{"formula": "Cu", "case": "(001) film, about 7 Å thick, with Ru for the outermost Cu", "xc": "DFT (PBEsol)", "mean distance to the nearest neighbour [Å]": 2.531, "height between the outermost atoms [Å]": 5.681, "distance from a replaced site to the nearest atom of the rest of the film [Å]": 2.631}
{"formula": "byströmite (MgSb₂O₆)", "case": "(100) facet, slab thickness = 7.1 Å", "xc": "DFT (r2SCAN)", "mean distance to the nearest neighbour [Å]": 1.947, "distance between the film's outermost nuclei [Å]": 6.869, "shortest distance between two atoms [Å]": 1.861}
{"formula": "3C-AlN", "case": "(110) facet, slab thickness = 10.8 Å", "xc": "DFT (PBEsol)", "mean distance to the nearest neighbour [Å]": 1.855, "distance between the film's outermost nuclei [Å]": 9.270, "shortest distance between two atoms [Å]": 1.787}
{"formula": "PtSn4", "sg": "Ccce", "case": "(001) surface, 12.8 Å film", "xc": "DFT (PBEsol)", "mean distance to the nearest neighbour [Å]": 2.696, "distance between the film's outermost nuclei [Å]": 11.58, "shortest distance between two atoms [Å]": 2.634}
{"formula": "Li3Ga2", "sg": "R-3m", "case": "(0001) surface, 4.6 Å film", "xc": "DFT (PBEsol)", "remark": "doubtful", "mean distance to the nearest neighbour [Å]": 2.583, "shortest distance between two atoms [Å]": 2.562}
{"formula": "Co₂AlPb₂", "sg": "P3̄m1", "case": "(101̄0) facet, slab thickness = 3.5 Å", "xc": "DFT (LDA)", "mean distance to the nearest neighbour [Å]": 2.430, "distance between the film's outermost nuclei [Å]": 3.010, "shortest distance between two atoms [Å]": 2.328}
{"formula": "RuAl₂", "case": "film with its surfaces parallel to the (101̄0) planes, ~15 Å slab cut parallel to {211} of the cubic parent structure, with Ge occupying the outermost Al sites", "xc": "DFT (PBEsol)", "mean distance to the nearest neighbour [Å]": 2.515, "height between the outermost atoms [Å]": 13.75, "distance from a replaced site to the nearest atom of the rest of the film [Å]": 2.476}
{"formula": "CuAl2-type Ta₂Ni", "sg": "I4/mcm", "case": "(101) facet, slab thickness = 7.7 Å", "xc": "DFT (PBE)", "mean distance to the nearest neighbour [Å]": 2.536, "distance between the film's outermost nuclei [Å]": 6.043, "shortest distance between two atoms [Å]": 2.417}
{"formula": "pyrite PtP₂", "case": "(001) facet, slab thickness = 8.5 Å", "xc": "DFT (PBEsol)", "mean distance to the nearest neighbour [Å]": 2.236, "distance between the film's outermost nuclei [Å]": 6.755, "shortest distance between two atoms [Å]": 2.184}
{"formula": "collapsed tetragonal CaFe₂As₂", "case": "(100) facet, slab thickness = 7.9 Å", "xc": "DFT (PBEsol)", "remark": "doubtful", "mean distance to the nearest neighbour [Å]": 2.415, "distance between the film's outermost nuclei [Å]": 6.198, "shortest distance between two atoms [Å]": 2.237}
{"formula": "ordered W₀.₈Mo₀.₂", "sg": "C2/m", "case": "(110) facet, slab thickness = 8.5 Å", "xc": "DFT (PBE)", "mean distance to the nearest neighbour [Å]": 2.618, "distance between the film's outermost nuclei [Å]": 7.274, "shortest distance between two atoms [Å]": 2.534}
{"formula": "NbWS₃Se", "sg": "C2/m", "case": "two-dimensional (2D) nanosheet, 2 layers thick", "xc": "PBE+D3(BJ)", "mean distance to the nearest neighbour [Å]": 2.444, "height between the outermost atoms [Å]": 9.363, "mean spacing of the layers [Å]": 6.205}
{"formula": "Bi2OS2", "sg": "P4/nmm", "case": "sheet, 2 layers", "xc": "PBE+D3(BJ)", "mean distance to the nearest neighbour [Å]": 2.504, "height between the outermost atoms [Å]": 24.85, "mean spacing of the layers [Å]": 13.86}
{"formula": "WP", "sg": "P6̄m2", "case": "(112̄0) facet, slab thickness = 11.2 Å", "xc": "DFT (PBEsol)", "mean distance to the nearest neighbour [Å]": 2.424, "distance between the film's outermost nuclei [Å]": 10.04, "shortest distance between two atoms [Å]": 2.364}
{"formula": "FeB-type HfSi", "sg": "Pnma", "case": "(001) surface, 13.1 Å film", "xc": "DFT (PBE)", "mean distance to the nearest neighbour [Å]": 2.572, "distance between the film's outermost nuclei [Å]": 12.15, "shortest distance between two atoms [Å]": 2.431}
{"formula": "TaWC", "sg": "P3m1", "case": "(112̄0) facet, slab thickness = 9.2 Å", "xc": "DFT (PBEsol)", "mean distance to the nearest neighbour [Å]": 2.101, "distance between the film's outermost nuclei [Å]": 7.728, "shortest distance between two atoms [Å]": 2.036}
{"formula": "Ta₂NbGe₄Si₂", "sg": "C222", "case": "(001) facet, slab thickness = 13.4 Å", "xc": "DFT (PBEsol)", "mean distance to the nearest neighbour [Å]": 2.612, "distance between the film's outermost nuclei [Å]": 11.44, "shortest distance between two atoms [Å]": 2.525}
{"formula": "Nb", "case": "film with its surfaces parallel to the (110) planes, t ≈ 9 Å, outermost Nb atoms replaced with W", "xc": "DFT (PBE)", "mean distance to the nearest neighbour [Å]": 2.673, "height between the outermost atoms [Å]": 6.609, "distance from a replaced site to the nearest atom of the rest of the film [Å]": 2.673}
{"formula": "InGa₂N₃", "sg": "Imm2", "case": "(010) facet, slab thickness = 20.0 Å", "xc": "DFT (PBE)", "mean distance to the nearest neighbour [Å]": 1.982, "distance between the film's outermost nuclei [Å]": 18.62, "shortest distance between two atoms [Å]": 1.884}
{"formula": "Nb₄CN₂", "sg": "I4̄m2", "case": "(100) facet, slab thickness = 6.6 Å", "xc": "DFT (PBEsol)", "mean distance to the nearest neighbour [Å]": 2.106, "distance between the film's outermost nuclei [Å]": 4.713, "shortest distance between two atoms [Å]": 2.033}
{"formula": "OsSe₂", "sg": "Pnnm", "case": "(010) facet, slab thickness = 11.9 Å", "xc": "DFT (PBEsol)", "mean distance to the nearest neighbour [Å]": 2.410, "distance between the film's outermost nuclei [Å]": 10.55, "shortest distance between two atoms [Å]": 2.319}
{"formula": "Cd₂Hg₃SeTe₄", "sg": "Imm2", "case": "(100) facet, slab thickness = 6.8 Å", "xc": "DFT (PBEsol)", "mean distance to the nearest neighbour [Å]": 2.720, "distance between the film's outermost nuclei [Å]": 4.994, "shortest distance between two atoms [Å]": 2.612}
{"formula": "Ga2AlNAs2", "sg": "Imm2", "case": "(100) surface, 5.6 Å film", "xc": "DFT (PBEsol)", "mean distance to the nearest neighbour [Å]": 2.175, "distance between the film's outermost nuclei [Å]": 4.569, "shortest distance between two atoms [Å]": 1.859}
{"formula": "CoAgAl", "sg": "P3m1", "case": "(112̄0) facet, slab thickness = 5.6 Å", "xc": "DFT (PBE)", "mean distance to the nearest neighbour [Å]": 2.451, "distance between the film's outermost nuclei [Å]": 4.399, "shortest distance between two atoms [Å]": 2.312}